Computed values

rev-vdW-DF2 run on cyclo[CCH2CHCHCCHCHCH](ads) + O(ads) → cyclo[CCHCHCHCCHCHCH](ads) + OH(ads) on Rh(100) (remark: this method missed its lab check) finished: activation energy E_a (reference: reactants adsorbed separately) = 0.97 eV
rev-vdW-DF2 on r2SCAN+rVV10 geometries run on amorphous Hf2Si2O5N2 network, reaction Si-N + H2 → Si-H + H-N of one molecule with one Si-N bond, at one 1.68 Å bond picked as typical, with the attacked Si bonded to 2 O and 2 N, and the leaving N to 2 Si and 1 Hf at angles of 126° and 134° to the bond (remark: not checked against measurements; a learned potential made the glass; the search is unsure in glasses with a metal) finished: initial-state energy (molecule next to the bond) referenced to the free gas and the bare glass = 0.91 eV
PBEsol on r2SCAN geometries run on excess Co atom in non-crystalline La2Hf2O7, charge 0, mean over cells (remark: not checked against measurements; a learned potential made the glass) finished: barrier to diffuse 10 Å from its lowest-energy site = 1.25 eV
r2SCAN with HSE06 band edges run on Ga3AlP4 (No. 215), substitutional Se on the P site (SeP), an ordered alloy, with the pure elements as reservoirs (remark: not checked against measurements) finished: E_form (E_F at midgap) = 0.00 eV, q minimizing the formation energy E_f(q) at E_F = E_g/2 above the VBM = 1 e
rev-vdW-DF2 run on reaction Ni(CH2CHCH2)(Cp)* → Ni(cyclo[CCHCHCHCH])(CH2CHCH2)* + H* on Ni/Si-terminated NiSi(111) precovered with 1.7 CH2CHCH2 per nm², 1.16 nm² cell (remark: this method missed its lab check on clean surfaces' barriers; the barrier may be far too high, as the path may not begin at the reactant's lowest pose; it binds differently on the clean surface) finished: transition-state destabilisation relative to the clean surface, both energies referenced to the gas (positive = less stable) = -0.06 eV
HSE06 on r2SCAN geometries run on amorphous indium gallium oxide with an atomic In:Ga ratio of 2:1, O atom (bonded to 4 In; 3.41 Å from the defect) at an O vacancy (charge +2; the missing O was bonded to 2 In and 1 Ga; nearest metals In at 2.0 Å, In at 2.1 Å, Ga at 2.4 Å, In at 2.9 Å and Ga at 3.4 Å) (remark: such values missed their lab check; a learned potential made the glass; includes a lasting rearrangement of the glass) finished: C_Q(¹⁷O) = -3.40 MHz
LAK on r2SCAN geometries run on amorphous gallium zinc oxide with an atomic Ga:Zn ratio of 5:1, O atom (bonded to 2 Ga and 1 Zn; 2.60 Å from the defect) at an O vacancy holding two H (charge 0; as two H on metals; the missing O was bonded to 2 Ga and 1 Zn; nearest metals Ga at 1.7 Å, Ga at 1.9 Å, Zn at 2.0 Å, Ga at 3.0 Å and Ga at 3.2 Å) (remark: such values missed their lab check; a learned potential made the glass) finished: C_Q(¹⁷O) = 4.40 MHz
HISS run on tetragonal rutile tin dioxide, substitutional Bi on the Sn site (BiSn), net spin 0 μB at charge +1 and 1 μB at charge 0 (remark: such barriers missed their lab check, and real ones can be far lower) finished: hole capture barrier E_b (classical, CCD, initial charge state q = 0) = 0.94 eV
DD-PBE0 on HSE06 geometries run on α-alumina, C-C pair (CO–CO), charge 0, spin 1, about C1 symmetry (remark: such values missed their lab check; not corrected for spin contamination; values under 150 MHz may be the supercell's) finished: spin-spin dipolar zero-field splitting parameter D = 8452 MHz, absolute value of the rhombic ZFS parameter E (spin-spin part) = 79 MHz
binary-encounter-Bethe (BEB) theory on G0W0 levels//ωB97X-D3(BJ) run on gaseous NbCl5(thf), name: pentachloro(tetrahydrofuran)niobium (remark: not checked against measurements) finished: electron-impact ionization rate constant (Maxwellian EEDF, T_e = 2 eV) = 6.9e-16 m³/s, electron-impact ionization rate constant (Maxwellian EEDF, T_e = 3 eV) = 6.5e-15 m³/s, electron-impact ionization rate constant (Maxwellian EEDF, T_e = 5 eV) = 4.5e-14 m³/s, electron-impact ionization rate constant (Maxwellian EEDF, T_e = 10 eV) = 2.4e-13 m³/s
RPBE//rev-vdW-DF2 run on reaction Mo(CH2CHCH2)Cp(CO)2* → Mo(CH2CHCH2)(CO)2* + (Cp)* on Mo(110) precovered with 9.1 NH per nm², 1.75 nm² cell (remark: the layer has a lower arrangement that the search missed; the layer rearranges into a higher form than its reference, and a lower one may exist; a lower path may have been missed; DFT didn't follow the whole path) finished: transition-state level on the energy profile, with the gas-phase reactant as zero = 3.13 eV
HSE06 ΔSCF on r2SCAN geometries run on amorphous In-Ga-Zn oxide (In:Ga:Zn = 1:1:2), Ga atom (neighbours O at 1.82, 1.85 and 1.87 Å; H at 1.65 Å; nearest metal Ga at 3.00 Å; 1.65 Å from the defect) at an O vacancy holding two H (charge +2; as one H on metal and a hydroxyl; the missing O was bonded to 1 Ga and 2 Zn; nearest metals Ga at 1.9 Å, Zn at 2.0 Å, Zn at 2.5 Å, Ga at 3.3 Å and Zn at 3.4 Å) (remark: not checked against measurements; a learned potential made the glass; without the cell's charged background, about 0.2 eV higher per unit of positive charge) finished: ΔBE(Ga 2p) relative to the Ga mean in the defect-free film = 0.34 eV
HSE06 hybrid DFT run on 4H-SiC (P63mc), Mg on Si's site next to Si on C's site, 4H polytype, charge +1, spin 1/2, on the hexagonal site of Si and the quasi-cubic site of C, about Cs symmetry (remark: this charge is never the stable one) finished: total spin population on the C atoms = 0.41 electrons, total spin population on the Mg atoms = 0.00 electrons, total spin population on the Si atoms = 0.59 electrons
RPBE run on single magnesium adatom at an A-type step, with its square microfacet, on Ni(111) (remark: the same calculation in r2SCAN+rVV10 missed its lab check on metal adatoms) finished: adsorption energy at the step foot, relative to the free atom (negative = bound) = -2.413 eV
r2SCAN meta-GGA run on 2H-molybdenum disulfide, Se-H pair (Se_S–H_i), 2H polytype, at the measured lattice, charge -1 finished: Bader charge on a single S atom at 6.5 Å from the defect centre = -0.64 e
rev-vdW-DF2 run on solid Fe(C7H3N2)(C5H5) (C7H3N2 has SMILES N#CC1=CC=CC1=C=[N-]), molecular crystal, space group P21/m, 2 formula units per primitive cell (remark: this method missed its lab check on differences between like compounds) finished: zero-point energy change on sublimation = -3.8 kJ/mol